First-principles data

r2SCAN gives Li<sub>3</sub>GeSb<sub>3</sub>Te<sub>7</sub> (space group R3m) a net spin moment of 0.00 μB/atom. r2SCAN+rVV10 gives a (531)-oriented surface of nitrogen trifluoride (NF<sub>3</sub>) (space group Fd-3) (remark: perhaps lowered by a distortion) a specific surface energy of 0.03 J m⁻².